compound & space group & case & method & remark & surface energy per unit area [J/m2] \\
\hline
(100) SnAg surface & No. 87 & 5.3 Å film & LDA & doubtful: it includes the strain energy of another functional's geometry & 0.8 \\
(110) Zn$_{2}$AuNi$_{3}$ surface & No. 123 & 5.9 Å film & optPBE-vdW & doubtful: it includes the strain energy of another functional's geometry & 1.5 \\
(110) AlPt$_{5}$ surface & No. 123 & 7.9 Å film & mBEEF & doubtful: it includes the strain energy of another functional's geometry & 1.9 \\
(110) MoTi$_{3}$Si$_{4}$ surface & No. 36 & 11.7 Å film & MACE-MPA-0 (machine-learned potential) & - & 2.1 \\
(101) Cs$_{2}$TeCl$_{4}$I$_{2}$ surface & No. 139 & 12.5 Å film & r²SCAN+D3(BJ)-ATM & - & 0.1 \\
(11$\bar{2}$0) Cu$_{4}$AgPt$_{2}$ surface & No. 160 & 5.4 Å film & r2SCAN & - & 1.8 \\
(101) IrHf$_{4}$As surface & No. 124 & 6.3 Å film & PET-OMat-S (machine-learned potential) & - & 1.6 \\
(100) AgYS$_{2}$ surface & No. 10 & 19.4 Å film & r²SCAN+SOC & doubtful: it includes the strain energy of another functional's geometry & 0.4 \\
(100) Ga$_{2}$NiRuCa surface & No. 119 & 6.2 Å film & MACE-MPA-0 (machine-learned potential) & - & 1.3 \\
(001) Sn$_{2}$PdLa$_{8}$ surface & No. 12 & 6.4 Å film & AM05 & doubtful: it includes the strain energy of another functional's geometry & 1.0 \\
(100) In$_{2}$SrI$_{4}$ surface & No. 12 & 6.1 Å film & LDA & doubtful: it includes the strain energy of another functional's geometry & 0.1 \\
(0001) In$_{3}$Mg$_{4}$ surface & No. 176 & 5.3 Å film & PBEsol & - & 0.6 \\